First-principles data

Within HSE06@PBE, a sheet of GeBiSbTe4 (+1% biaxial strain in its plane) (remark: doubtful) is found to have an electron affinity χ of 4.93 eV. Within rSCAN, a two-dimensional structure of MoSSe (remark: doubtful) is found to have an electron affinity χ of 3.74 eV.